lithium ytterbium oxide (LiYbO₂) (No. 166); HSEsol (remark: 4f levels left out); computed energy band gap 6.2 eV
Ti₂CoAl₃ (No. 166); r2SCAN meta-GGA; atomic volume 15 Å3/atom
La₆In₂SnGe (No. 22); HSE06 hybrid DFT; electronic density of states near the Fermi level (within about 0.2 eV) 0.701 states/eV per atom
ordered Mg₁.₅Zn₀.₅Cu (No. 65); PET-OMAD-S (machine-learned potential); Voigt–Reuss–Hill shear modulus 31.35 GPa; polycrystalline Young's modulus (Hill) 81.05 GPa; isotropic Poisson ratio (VRH) 0.293; longitudinal sound velocity vl (polycrystalline) 4.774 km/s; polycrystalline transverse sound velocity 2.584 km/s; elastic-constant Debye temperature TD 343.3 K
Cd₂Mg₃S₃Se₂ (No. 44), under biaxial strain of -0.8% in the (010) plane; BEEF-vdW; computed lowest direct bandgap 1.936 eV
TlPbI2Br (Pmmm); GLLB-SC; conduction-band effective mass 0.64 m₀
thiophosphoryl fluoride (PSF₃) (No. 31); HLE17; hole effective mass (harmonic mean over directions) 3.216 m₀
In5Ga2SbN8 (P3m1); MACE-MPA-0 (machine-learned potential) (remark: without LO-TO splitting); ω_max(Γ) 613 cm-1
HfMnAu6 (C2/m); DFT (PBEsol); min. Hf–1NN distance 2.876 angstrom; distance from hafnium to the furthest atom in its first coordination sphere 2.932 angstrom
AuGa₄Sb (No. 166), fixed AuSn₄Sb cell; HLE17; computed energy band gap 0.0 eV
NiFe (No. 131), relaxed from Pmmm; DFT-LDA; electronic density of states near the Fermi level (within about 0.2 eV) 0.878 states/eV per atom; spin polarisation in the vicinity of the Fermi level -40.71 %; maximum atom-resolved spin moment 2.561 μB; vs expt.: Fe0.5Ni0.5 (alloy, Fm-3m): ordered moment 2.54 μB (single crystal, for Fe, 300 K, disordered, neutron scattering)
ZnAc₂O₄ (No. 139), under biaxial strain of -1% in the (001) plane; HSE06 hybrid DFT; unit-cell edge length a 3.921 angstrom; c 13.34 angstrom; D_calc 9.451 g cm⁻³; mean NN distance 2.225 angstrom; min. O–1NN distance 1.960 angstrom; distance from oxygen to the furthest atom in its first coordination sphere 2.468 angstrom
CuMn₂NbO₆ (No. 146); r²SCAN+rVV10; magnetic moment 0.2 μB/atom
TiWCoCu (No. 6); SevenNet-0 (machine-learned potential) (remark: doubtful: it relaxed to a cell whose proportions differ from the given one's by over 8%); atomic volume 14 Å3/atom
ordered GeSe₀.₅Te₀.₅ (No. 11), under +2.25% shear between [100] and [010]; DFT-LDA; computed energy band gap 0.2 eV
HfZrV₆Ge₄ (No. 38), under biaxial strain of +1.2% in the (001) plane; r2SCAN meta-GGA (remark: doubtful: the average over energy may be far from the value at the Fermi level itself, and can even change the other way); electronic density of states near the Fermi level (within about 0.4 eV) 0.505 states/eV per atom
α-carbon tetrafluoride, at a pressure of 4 GPa; r²SCAN+D3(BJ); conduction-band effective mass 0.65 m₀
In2Ga3P5 (Cm), -2.4% uniaxial strain along [010]; DFT (PBEsol); atomic volume 22 Å3/atom
delafossite copper aluminum oxide (No. 166), +2% [0001] uniaxial strain; LAK; computed energy band gap 2.0 eV
Co₇PtNi₂ (No. 156); MACE-MPA-0 (machine-learned potential); lowest optical-branch frequency at the BZ center (negative for an imaginary mode) 39.67 cm-1
Sc₂CoVO₆ (No. 146); HSE06 hybrid DFT (remark: doubtful); magnetic moment 0.2 μB/atom
Cr5Mn (Cmmm); PET-OMat-S (machine-learned potential); formation enthalpy 0.0 eV per atom
Y₂PdMn₃Sn₄ (No. 115), fixed Y₂PdMn₃Ga₄ cell; HSE12; magnetic moment 1.3 μB/atom
delafossite silver aluminate (No. 166); SCAN; median optical transition energy E_med 5.293 eV